First-principles data

scalar-relativistic r²SCAN run on isolated system of two neutral iridium atoms, lowest electronic state found, interaction energy divided by the bare nuclear Coulomb repulsion (remark: not checked against measurements; lacks spin-orbit coupling, which matters here) finished: screening function of the repulsive pair potential at 1.1 Å = 0.00239, screening function of the repulsive pair potential at 1.2 Å = 0.00157, screening function of the repulsive pair potential at 1.3 Å = 0.00101, screening function of the repulsive pair potential at 1.4 Å = 0.000628, screening function of the repulsive pair potential at 1.5 Å = 0.000371, screening function of the repulsive pair potential at 1.6 Å = 0.000200
DFT (LDA) run on a stack of MoSe2, WSe2 and MoSe2 (bottom to top) in AbA CaC AbA stacking, sites lettered from the bottom, anions in capitals, strained to a common lattice (remark: not checked against measurements) finished: lattice parameter a = 3.247 Å, electrostatic potential step Δφ across the slab (vacuum above minus below) = 0.0 mV, out-of-plane polarization P_2D (positive upward) = 0.000 pC/m
DFT-r2SCAN run on alpha-aluminum trifluoride, Sn at the Al position finished: nearest-neighbour Sn–F distance, charge state +1 = 1.96 Å, Sn dopant offset from the lattice site at q = +1 = 0.00 Å, nearest-neighbour Sn–F distance, charge state 0 = 2.09 Å, Sn dopant offset from the lattice site at q = 0 = 0.02 Å, nearest-neighbour Sn–F distance, charge state -1 = 2.22 Å, Sn dopant offset from the lattice site at q = -1 = 0.37 Å
LAK on r²SCAN geometries run on a-InGaZnO (In:Ga:Zn = 3:1:2), O atom (bonded to 1 In and 3 Zn; 3.02 Å from the defect) at an O vacancy (charge 0; the missing O was bonded to 1 In, 1 Ga and 2 Zn; nearest metals Ga at 1.7 Å, In at 1.9 Å, Zn at 2.4 Å, Zn at 2.9 Å and Zn at 2.9 Å) (remark: such values missed their lab check; a learned potential made the glass; includes a lasting rearrangement of the glass) finished: C_Q (e²qQ/h) of ¹⁷O = 4.37 MHz
r²SCAN+rVV10 run on AlN(10-10), with one F on each top Al and one H on each top N, surface N atom (bonded to H and 3 Al; 1.6 Å below the surface's top heavy atom; one of 6 alike) finished: interatomic distance between bonded N and H atoms = 1.03 Å, d_min(N–Al) = 1.88 Å, largest bond length d(N–Al) = 1.89 Å
r²SCAN-D4//ωB97X-D3(BJ) run on gas-phase dissociative electron attachment e⁻ + Ta(NMe2)5 → Ta(NMe2)4⁻ + NMe2 (remark: not checked against measurements) finished: thermodynamic threshold energy at 0 K = 3.11 eV
r²SCAN+rVV10 run on BPSG oxide with atomic ratios B/Si = 3/14 and P/Si = 2/14 (simulation cell Si₂₈B₆P₄O₇₅), reaction P-O + H2 → P-H + H-O of one molecule with one P-O bond, molecule still unreacted next to one typical bond of 1.56 Å, first shell of 4 O around the attacked P and 1 P + 1 Si around the departing O, whose bond angle is 147° (remark: the glass is a bond-switching model) finished: net charge on the attacked P by Bader partitioning = 3.77 e, Bader effective charge of the departing O atom = -1.61 e, net Bader charge on the reacting molecule's attacking H = 0.02 e, q_Bader(transferred H) = -0.02 e
DFT-PBEsol run on Y,Ta-codoped polar orthorhombic HfO₂ (Pca2₁) with 6.25% Y and 6.25% Ta on the cation sites, stress-free, one Hf₂₈Y₂Ta₂O₆₄ SQS, monodomain, 1 = long axis, 3 = polarization direction with fluorite as the nonpolar reference (remark: not checked against measurements) finished: e33 piezoelectric coefficient = -1.36 C/m², e31 piezoelectric coefficient = -1.59 C/m², e32 piezoelectric coefficient = -1.40 C/m², e15 piezoelectric coefficient = -0.22 C/m², e24 piezoelectric coefficient = 0.71 C/m²
r²SCAN molecular dynamics run on bare p(2×2) buckled-dimer (100) surface of silicon modified by adding 10.2 chlorine atoms per square nanometer, recoil ejection of SiCl3 from the surface, single trajectory, recoil energy 3.347 eV, whole SiCl₃ group kicked along the outward surface normal, 1 Si–Si bond to the surface, group's Si atom 1.03 Å below the topmost atom, 1.18 nm² cell, 0 K finished: maximum slab-atom displacement d_max as the SiCl₃ clears the surface = 0.33 Å
B2GP-PLYP-D3(BJ)//ωB97X-D3(BJ) run on gas-phase dipolar dissociation e⁻ + [GaF₃]2 → GaF₃⁺ + GaF₃⁻ + e⁻ (remark: not checked against measurements) finished: thermodynamic threshold energy at 0 K = 14.05 eV
DFT-PBEsol run on a-SiO₂ surface at a coverage of 4.1 OH/nm², band of the antisymmetric C-H stretch of CH3 bonded to Si (6 modes per cell) at the reacting site after the step O-H* + SiMe3Cl → O-SiMe3* + HCl, 1.5 nm² surface cell (remark: one small patch, and a learned potential made the glass; the product may have lower forms) finished: average length of the stretching bonds = 1.104 Å
DFT-r2SCAN run on wurtzite AlN with Mg on 25% of the cation sites and Si on 25% of the cation sites, stress-free, one quasi-random Al24Mg12Si12N48 cell (remark: the same calculation in r2SCAN+rVV10 missed its lab check) finished: thickness-extensional coupling factor squared, k_t² = 6.7 %
rev-vdW-DF2 run on Ru(Me-amd)2 adsorbed on Ru(10-11), Me-amd: N,N'-dimethylacetamidinate finished: shortest bond from adsorbate Ru to surface Ru = 2.59 Å, shortest N–Ru bond length between adsorbate and surface = 2.03 Å, shortest C–Ru bond length between adsorbate and surface = 2.15 Å, r_max(Ru–N), adsorbate-internal bonds = 2.08 Å, r_max(C–N), adsorbate-internal bonds = 1.48 Å, carbon–carbon bond length in the adsorbate = 1.51 Å
PBE0-D3(BJ) run on gaseous Co(tmeda)Cl2, tmeda: tetramethylethylenediamine finished: electric dipole moment = 8.49 D, HOMO energy = -6.47 eV, theoretical HOMO-LUMO gap = 5.11 eV, ZPVE = 602.7 kJ/mol, standard entropy S° at 298 K = 511 J/(mol K)
HSE06-D3(BJ)//r²SCAN+rVV10 run on a-InGaZnO₄ surface, OH coverage 6.9 nm⁻², reaction O-H* + HfCl4 → O-HfCl3* + HCl (first ligand exchange), 1.16 nm² supercell (remark: not checked against measurements; a more strongly bound state lies off this path; one patch of a glass that a learned potential made) finished: precursor-state adsorption energy before reaction (negative = bound) = -2.83 eV
optB88-vdW//rev-vdW-DF2 run on CHCO adsorbed on Rh(211) (remark: the same calculation in rev-vdW-DF2 missed its lab check) finished: formation energy E_f with respect to gaseous CH₄, H₂O and H₂ = 1.96 eV